First-principles data

We ran r2SCAN meta-GGA on the recoil ejection of F from the surface of α-cristobalite SiO2(101) with 4.9 single silanols per nm², then modified (added HF: 4.9 per nm²) (kick along the outward normal to the F atom, which has no covalent bonds to the surface and lies 1.97 Å below the highest atom, 1.63 nm² cell at 0 K) and found that its F-H distance at its nearest contact with the surface (before the kick) is 1.32 Å and its Bader partial charge on the recoil fluorine atom before it is kicked is -0.80 e. We ran r²SCAN+rVV10//rev-vdW-DF2 on H loss from adsorbed AlH(CH<sub>3</sub>)<sub>2</sub> to give Al(CH<sub>3</sub>)<sub>2</sub>* and H* on the Al/Co termination of CoAl(110) after preadsorption of 6.6 CH<sub>3</sub>/nm² (0.91 nm² cell) (remark: the same calculation in rev-vdW-DF2 missed its lab check on clean surfaces' barriers; the slab's lower magnetic state isn't used) and found that its E<sub>TS</sub> relative to the gas-phase reactant is -1.88 eV and its ΔE<sub>TS</sub> relative to the clean surface (gas-phase reference for both) is 0.94 eV. We ran r²SCAN molecular dynamics on one impact of a neutral 5 eV Cl atom on Si(100)-(2×1), with one Br on each dimer atom (incident along the normal, aimed at a point 0.1 Å from the highest Si atom, on a line that passes 0.77 Å from Br 2.1 Å above the top and 0.10 Å from Si at the top, slab at 0 K) (remark: not checked against measurements; one trajectory, not a mean) and found that its E<sub>kin</sub>(reflected Cl) is 1.24 eV, its energy ratio E<sub>1</sub>/E<sub>0</sub> of the scattered Cl projectile is 24.7 %, its Cl reflection angle (from the surface normal) is 86 deg and its deflection angle of the reflected Cl from its incoming direction is 94 deg. When the complex formed by an yttrium-site vacancy and germanium at the yttrium position (V<sub>Y</sub>–Ge<sub>Y</sub>) in cubic yttrium sesquioxide (charge -1, spin 1/2, on the Y site with 6 O at a mean 2.28 Å and the Y site with 6 O at a mean 2.28 Å, about C1 symmetry) is calculated with DD-PBE0 on HSE06 geometries (remark: this charge is never the stable one), the N↑ − N↓ summed over all Ge atoms is 0.00 electrons, the N↑ − N↓ summed over all O atoms is 1.02 electrons and the N↑ − N↓ summed over all Y atoms is -0.02 electrons. When In on Hf's site next to interstitial Li in monoclinic HfO2 (P21/c) (in its lowest form at each charge) is calculated with HSEsol (remark: the supercell may bias an open shell's anisotropy; not checked against measurements), the dE_f/dε_∥ ((001) biaxial strain, tension positive, charge state +1, E<sub>F</sub> = E<sub>VBM</sub>) is -97 meV/% and the slope of defect formation energy vs. tensile strain, uniaxial stress along [100], charge +1, Fermi level at the valence band edge is -54 meV/%. When an Mo atom inserted into amorphous SrTiO<sub>3</sub> (charge +2, mean over cells' lowest sites) is calculated with r2SCAN meta-GGA (remark: a learned potential made the glass; charge or spin leaves the guest in some cells), the q<sub>Bader</sub>(Mo) is 1.81 e and the total spin magnetic moment is 2 μB. When H_i near the Al<sub>2</sub>O<sub>3</sub>/4H-SiC(0001) interface (3.8 Å into the amorphous Al2O3 from interface 2, the C face, (000-1), of 4H-SiC against Al2O3, bonded to 2 O at charge +1, bonded to 1 O at charge -1, Fermi level at the VBM of 4H-SiC, against H2 molecules) is calculated with r2SCAN meta-GGA (remark: one site in one model; involves a charge that breaks a bond of the interface's own; the H stays a proton, with its electrons on the stack's own atoms; not checked against measurements), the defect formation energy in charge state -1 is 0.00 eV. We ran r²SCAN ΔSCF on r²SCAN+rVV10 geometries on a surface O atom (bonded to H and Al, and to Mo of the adsorbate; donating an H bond to O; level with the adsorbate-free surface's top heavy atom; one of 2 alike) beside intact adsorbed MoO2Cl2 on AlN(10-10) fully covered with Al-OH and N-H groups (one OH per top Al, one H per top N) (coverage 1.08 per nm²) (remark: its lab check passed, but had no case like this; the surface is metastable, as it has a lower form) and found that its BE(O 1s) relative to E<sub>vac</sub> of the surface prior to adsorption (single-line experimental calibration) is 536.83 eV. We ran rev-vdW-DF2 on the band of the bend of OH bonded to Al and In (the higher in wavenumber of 2 such; one mode per cell) at the reacting site before the step O-AlCl2* + H2O → O-AlCl(OH)* + HCl (earlier: AlCl3 monomer binds at O-H and loses Cl as HCl) on amorphous InGaZnO<sub>4</sub> surface model (OH coverage = 6.9 nm⁻²) (1.2 nm² cell) (remark: such values missed their lab check in r2SCAN+rVV10; one small patch, and a learned potential made the glass) and found that its ω<sub>harm</sub> is 1168 cm^-1. We ran HSE06 hybrid DFT on hydrogen at the antimony position (H<sub>Sb</sub>) in GaAlSb<sub>2</sub> (P-4m2, tetragonal) (an ordered alloy) (remark: a charge may not be stable; spin-orbit coupling matters here, and is left out) and found that its (2+/0) level relative to the valence band maximum is 0.30 eV and its (2+/0) level's depth below the conduction band minimum is 0.80 eV. We ran rev-vdW-DF2 on Al(N(CH<sub>3</sub>)<sub>2</sub>)2Cp adsorbed on Al-terminated Ni<sub>2</sub>Al<sub>3</sub>(10-11) (remark: this method missed its lab check on binding energies; an adsorbate's ring lies on the surface, and has nearly left its metal) and found that its harmonic-oscillator adsorption free energy at 10 Pa, 200 °C is -1.59 eV, its harmonic-oscillator adsorption free energy at 10 Pa, 300 °C is -1.22 eV and its harmonic-oscillator adsorption free energy at 10 Pa, 400 °C is -0.85 eV. When a CdI<sub>2</sub>-type ZnBr<sub>2</sub> layer stacked antiparallel on HfSe<sub>2</sub> in the AbC BaC configuration (sites lettered from the bottom, anions in capitals, strained to a common lattice) is calculated with HSE06 on r²SCAN+rVV10 geometries (remark: not checked against measurements), the calculated band-gap energy is 1.24 eV. When H_i near the SiO<sub>2</sub>/Si-strained Si<sub>0.75</sub>Ge<sub>0.25</sub>(110) interface (9.4 Å into the Si0.75Ge0.25 from interface 2, bonded to 1 Ge + 1 Si at charge +1, bonded to 1 Si at charge -1) is calculated with r2SCAN meta-GGA (remark: one site in one model; a metastable level in HSE06; includes a wider rearrangement of the stack; its depth differs with its charge; the same calculation in HSE06 missed its lab check), the defect transition level (0/-1) above E<sub>V</sub> of Si<sub>0.75</sub>Ge<sub>0.25</sub> is 0.17 eV. When a single Nb adatom at a triangular-microfacet step edge (B step) on the (111) face of Rh is calculated with transition-state theory on r²SCAN+rVV10 with PBEsol's prefactor (remark: this method missed its lab check on barriers; the adatom is metastable, as it's lower once it enters or rearranges the surface; the slab's magnetism may be an artefact), the terrace diffusion hop rate per path at 25 °C is 490000 s⁻¹, the terrace diffusion hop rate per path at 100 °C is 1.1e+07 s⁻¹, the terrace diffusion hop rate per path at 250 °C is 4e+08 s⁻¹ and the terrace diffusion hop rate per path at 400 °C is 2.9e+09 s⁻¹. When SiBrI<sub>3</sub>* on Si-terminated TiSi<sub>2</sub>(021) (C49 phase, cell with a < c < b) is calculated with detailed balance with unit sticking on optB88-vdW//rev-vdW-DF2 (remark: the same calculation in rev-vdW-DF2 missed its lab check on binding energies; some starts fell apart, so it may be short-lived), the log10 of the rate constant for desorption in s⁻¹ at 200 °C is 10.3, the log10 of the rate constant for desorption in s⁻¹ at 300 °C is 11.4 and the log10 of the rate constant for desorption in s⁻¹ at 400 °C is 12.2. We ran ωB97M-V//ωB97X-D3(BJ) on the reactant complex of the gas-phase oxidative addition Cu(hfac) + SiH2Cl2 → CuH(SiHCl2)(hfac) (singlet; hfac: hexafluoroacetylacetonate) (remark: not checked against measurements) and found that its H<sub>rel</sub> (298 K, separated reactants as zero) is -67.4 kJ mol⁻¹. We ran PBEsol on HSE06 geometries on cadmium at the silicon position (Cd<sub>Si</sub>) in zinc-blende SiGe (F-43m, cubic) (an ordered alloy, charge 0, spin 1, about C3v symmetry, nucleus: Si with 4 Ge at 2.40 Å, 5.96 Å from the atom with the most spin, mean of 6 alike) (remark: the ground state is unsure; probably depends on the cell's size) and found that its net spin within the atom's Voronoi cell is 0.017 electrons. When interstitial-type O defect near the boundary of non-crystalline Al<sub>2</sub>O<sub>3</sub> on non-crystalline InGa<sub>3</sub>Zn<sub>2</sub>O<sub>8</sub> (5.8 Å into the amorphous InGa3Zn2O8 from interface 1, bonded to 1 O at charge +2, bonded to 1 Ga + 2 In + 1 Zn at charge -2) is calculated with HSE06 hybrid DFT (remark: one site in one model; the defect moves or rebonds away from this site; this method missed its lab check; includes rebonding), the ε<sub>vert</sub>(+1→0) − E<sub>VBM</sub>(a-InGa<sub>3</sub>Zn<sub>2</sub>O<sub>8</sub>) is 3.63 eV, the energy gained by relaxing the defect in charge state 0 from the geometry of charge state +1 is 2.49 eV and the offset ΔQ of the potential energy minima in the configuration coordinate diagram, +1/0 is 17.4 amu^½ Å. When Rh diffusion in bulk hcp Ru is calculated with GGA-PBEsol (remark: the same calculation in r2SCAN missed its lab check), the Q (formation + migration) is 5.46 eV. When the reaction PH2* + H* → PH* + H2(g) (elimination from an adsorbed fragment; the group's H leaves with the other site's H) at two bonded surface atoms (Ga-PH2 and Sb-H) on GaSb (110) surface, otherwise clean (1.58 nm² cell) is calculated with HSE06-D3(BJ)//r²SCAN+rVV10 (remark: not checked against measurements; a higher saddle may lie on the way), the reaction barrier is 1.64 eV and the activation energy of the reverse reaction starting from the adsorbed products is 1.18 eV. When Eu-substituted polar orthorhombic ZrO<sub>2</sub> with Eu on 6.25% of cation sites and 1.56% of the O sites vacant to compensate it (stress-free, one quasi-random Zr30Eu2O63 cell, uniform polarization reversal with oxygen crossing the cation planes, through Pbcm) is calculated with r²SCAN+rVV10, the mean anion–cation relative displacement is 0.739 Å and the average dynamical charge per anion along the switching path is -2.00 e. We ran RPBE-D3//r²SCAN+rVV10 on BF<sub>3</sub> on hydroxylated wurtzite ZnO(0001) (5.6 bridging OH/nm²) (coverage 0.92 per nm², intact) (remark: not checked against measurements; the slab has an unscreened polarization field; a bond of the surface opens) and found that its ΔE<sub>ads</sub> (negative means binding) is -2.00 eV. We ran r²SCAN+rVV10 on a top Ga atom (originally bonded to 3 N and 3 F) carrying 3 Br (the surface has 3 F fewer) on GaN(0001) with 75 % F coverage relative to top-layer Ga (1.40 nm² cell) (remark: a state may be metastable; the polar slab has an unscreened field) and found that its Bader charge of the Ga atom is 1.66 e, its total net charge on the ligands (Bader) is -1.47 e, its displacement of the Ga atom away from the surface is -0.13 Å, its shortest Ga–surface bond length is 1.92 Å and its N<sub>b</sub>(Ga–surface), remaining is 3. We ran PBE0-D3(BJ)//ωB97X-D3(BJ) on the gas-phase ion-pair formation e⁻ + Cr(CO)4(NCMe) → Cr(CO)3(NCMe)⁻ + CO⁺ + e⁻ (NCMe: acetonitrile) (remark: not checked against measurements) and found that its thermodynamic threshold (T = 0 K) is 13.66 eV.